wurtzite GaN with Sr on 25% of the cation sites and Ti on 25% of the cation sites, stress-free, one quasi-random Ga24Sr12Ti12N48 cell by DFT (LDA) (remark: the same calculation in r2SCAN+rVV10 missed its lab check) => in-plane optical dielectric constant (perpendicular to c) 6.96, ε∞,∥ 6.91